With ωB97X-D3(BJ), we obtain for the gas-phase metathesis YCl3 + Al(N(CH3)2)3 → Y(N(CH3)2)Cl2 + Al(N(CH3)2)2Cl a Δ_rS(298 K, 1 bar) of 25.2 J/(mol K) and a zero-point energy difference (products minus reactants) of -0.9 kJ/mol.